DFT results

PtNbSe4 (space group #10) by PBE+D3(BJ) -> avg. NN distance at the Se site (3 neighbors) 2.573 Å
AgSe (space group #15) by LDA -> avg. NN distance at the Se site (3 neighbors) 2.561 Å